First-principles data

With r2SCAN+rVV10, we obtain for C5H7BrO2 (P2_12_12_1) a mean Bader atomic volume of carbon of 7.5 Å3, a mean Bader atomic volume of hydrogen of 6.1 Å3, a mean Bader atomic volume of oxygen of 15.6 Å3 and a mean Bader atomic volume of bromine of 33.3 Å3.
Calculations on LaNiRhSb2 (P4/nmm) with r2SCAN yield a mean Bader atomic volume of lanthanum of 22.1 Å3, a mean Bader atomic volume of nickel of 15.3 Å3, a mean Bader atomic volume of rhodium of 20.3 Å3 and a mean Bader atomic volume of antimony of 23.4 Å3.
With r2SCAN, we obtain for Sc3Pt5 (Cmmm) a mean Bader atomic volume of scandium of 9.5 Å3 and a mean Bader atomic volume of platinum of 21.0 Å3.
Calculations on orthorhombic rubidium molybdate (Pnma) with r2SCAN yield a mean Bader atomic volume of rubidium of 26.6 Å3, a mean Bader atomic volume of molybdenum of 11.2 Å3 and a mean Bader atomic volume of oxygen of 19.6 Å3.